DFT results

According to HSE06 hybrid DFT, Fe on Ga's site next to Li on Ga's site in beta-Ga2O3 in C2/m (charge 0, spin 5/2, on the Ga site with 4 O at a mean 1.84 Å and the Ga site with 6 O at a mean 2.00 Å, about C1 symmetry, nucleus: O with 1 Li at 2.00 Å and 2 Ga at 2.01 to 2.02 Å, 4.3 Å from the atom with the most spin) has a ¹⁷O isotropic hyperfine coupling constant of -9.70 MHz, a ¹⁷O anisotropic HFCC A_aniso (A∥ = A_iso + 2A_aniso) of -27.0 MHz, an eQV_zz/h at the ¹⁷O nucleus of -14.8 MHz, an asymmetry parameter η of 0.21, a ∫(ρ↑ − ρ↓) dV over the atom's Voronoi cell of 0.925 electrons and a net s-electron spin within the atom's projector augmented-wave sphere of 0.013 electrons.